Simulation summary

HSEsol gives ordered Hf0.5Ti0.5SnS4 (space group C2/m) (remark: doubtful: it includes the strain energy of another functional's geometry) a mixing energy relative to TiSnS4 and HfSnS4 in the Imma structure of 2.481 meV/atom.